At the TPSS level, In5BN4P2 (P3m1, #156) (remark: doubtful: it includes the strain energy of another functional's geometry) shows a formation energy of 0.11 eV per atom.

According to r²SCAN+rVV10, W2SSe3 (P3m1, #156) (+1.5% [1-100] uniaxial strain) has an energy relative to the unstrained cell of 2.735 meV/atom and a uniaxial stress, positive in tension of 2.946 GPa.

At the r2SCAN level, BaPCl (Cc) (-3% biaxial strain in the (001) plane, other dimensions held) shows a calculated band gap of 0.96 eV.

At the PET-OMAD-S (machine-learned potential) level, SnSi5C2Ge4 (Pm, #6) (under biaxial strain of -0.5% in the (001) plane) shows a volume of 17.4 Å³ per atom.

According to GFN1-xTB (tight binding), InGaPAs (R3m) (-0.75% uniaxial strain along [0001]) has an energy relative to the unstrained cell of 0.416 meV/atom and a uniaxial stress, positive in tension of -0.723 GPa.

According to PET-OMat-S (machine-learned potential), Al2PSb (P3m1, #156) has a formation energy of -0.30 eV per atom.

According to PBE, NiCu3 (Pmmm) (-3.6% biaxial strain in the (001) plane, other dimensions held) (remark: doubtful) has an energy relative to the unstrained cell of 37.99 meV/atom.

According to rev-vdW-DF2, WZrSb2Cl2 (P-6m2, #187) has a formation energy of -0.71 eV per atom.

At the PET-MAD-S 1.6 (machine-learned potential) level, NbCu5 (P6322) (remark: without LO-TO splitting) shows a highest zone-center phonon of 247 cm⁻¹.

According to r2SCAN, Ag5CuSn6 (P-3m1, #164) has a formation energy of 0.08 eV per atom.

According to PBE+D3(BJ), WSSe (R3m, #160) (2 GPa) has a lattice constant a of 3.203 Å, a lattice constant c of 18.20 Å, a density of 9.085 g/cm³, a mean distance to the nearest neighbour of 2.446 Å, a shortest distance from W to its first shell of neighbours of 2.406 Å and a longest distance from W to its first shell of neighbours of 2.525 Å.

According to HSE06@PBE, In3TeSeS (Cm, #8) (1.5 GPa) has a calculated band gap of 0.95 eV.